Compound; Space group; Case; Method; Remark; E_form [eV/atom]
RhCoBaAsP; C222; 1 + 1 superlattice; AM05; doubtful: it includes the strain energy of another functional's geometry; -0.8
Ni₄W; Immm; -; r²SCAN-L; doubtful: it includes the strain energy of another functional's geometry; 0.0